Computed values

| Formula | Space group | System | Functional | Result |
|---|---|---|---|---|
| karrooite (MgTi<sub>2</sub>O<sub>5</sub>) | Cmcm | Ir substitutional on Mg, 1 in 6 | r2SCAN | largest atomic spin magnetic moment 0.079 μB |
| Pd<sub>3</sub>ZnO<sub>6</sub> | Cmmm | neutral Pd vacancy (4-fold site), 40-atom cell | r2SCAN | mean outward NN displacement Δr around the defect -0.094 Å; largest atomic shift in the host crystal 0.184 Å |